Calculations on the removal of one surface atom as InCl3(g) on initially bare amorphous InGaZnO₄ surface after substitution of 2 Cl for each of 6.0 O atoms per nm² (cell area 1.16 nm²) with HSE06//r2SCAN+rVV10 (remark: not checked against measurements; a rebuilt layer, which a real surface needn't reach; an upper bound; one patch of a glass that a learned potential made) yield an energy required for removal at the least strongly held site found, any ligands being taken from the surface of 0.42 eV.
Calculations on Pb substituting for Si (PbSi) in α-quartz SiO₂ in P3₂21 (global-minimum configuration found for each charge state) with DFT (r2SCAN) (remark: a doubtful state; not checked against measurements) yield an Ω_rel for q = -2 with E_F at the valence-band maximum of 28.4 Å3, a relaxation volume in charge state -2 with the Fermi level at the conduction band minimum of -1.5 Å3, a dE_f/dε_∥ ((001) biaxial strain, tension positive, charge state -2, E_F = E_VBM) of -162 meV/%, a strain derivative of the defect formation energy for uniaxial stress along [100] (tensile strain positive), charge state -2, E_F at the VBM, minimum over defect orientations of -110 meV/% and a maximum strain derivative of the defect formation energy over orientations, uniaxial tension along [100], charge state -2, Fermi level at the VBM of -11 meV/%.